We ran r2SCAN+rVV10 on CdZrO2Br2 (space group P4mm) (remark: doubtful) and found that its hole effective mass (harmonic mean over directions) is 1.562 m₀.
When demicheleite-(Cl) (BiSCl) (space group Pnma) (+1% biaxial strain in the (001) plane) is calculated with DFT (LDA), the hole effective mass (harmonic mean over directions) is 0.643 m₀.